Simulation summary

At the PBEsol level, a neutral Zn vacancy (site 2 of 3) in Mg3Zn3S5Se (P3m1) (48-atom cell) (remark: doubtful: the moment doesn't fit the electron count, so bands are partly filled on this k-mesh) shows a total spin magnetic moment of the cell of 1.593 μB and a maximum local spin moment of 0.270 μB.

At the HSE06 level, a bismuth substitutional on selenium (Bi_{Se}) (site 3 of 5) in ordered WSe1.25S0.75 (Cm) (site fraction 1/10) (remark: doubtful: a missing or small moment may come from starting with too little spin, or none) shows a total spin magnetic moment of the cell of 0.000 μB and a maximum local spin moment of 0.000 μB.

According to PBEsol, a silicon substitutional on boron (Si_{B}) (site 1 of 2) in GaB2As3 (P3m1) (site fraction 1/8) (remark: doubtful) has a total spin magnetic moment of the cell of 0.394 μB and a maximum local spin moment of 0.019 μB.

According to PBE, the neutral nitrogen vacancy (V_{N}) (site 1 of 2) in AuAlC2N4 (C2/m) (calculated in a cell of 24 atoms) (remark: doubtful) has a total spin magnetic moment of the cell of 0.111 μB and a maximum local spin moment of 0.006 μB.

At the PBEsol level, P substituting for C in a sheet of C (3.12% P) shows a total spin magnetic moment of the cell of 1 μB and a maximum local spin moment of 0.052 μB.

According to HSE06, a neutral nitrogen interstitial (N_{i}) in intermetallic Fe2Ni (I4/mmm) (calculated in a cell of 27 atoms) has a total spin magnetic moment of the cell of 60.25 μB and a maximum local spin moment of 3.267 μB.

At the PBE level, a neutral N vacancy (site 3 of 4) in alpha-Si3N4 (P31c) (28-atom cell) (remark: doubtful) shows a total spin magnetic moment of the cell of 0.499 μB and a maximum local spin moment of 0.091 μB.

At the LDA level, the neutral magnesium vacancy (V_{Mg}) in ordered Mg0.5Zn0.5O (P-4m2) (calculated in a cell of 32 atoms) shows a total spin magnetic moment of the cell of 2 μB and a maximum local spin moment of 0.240 μB.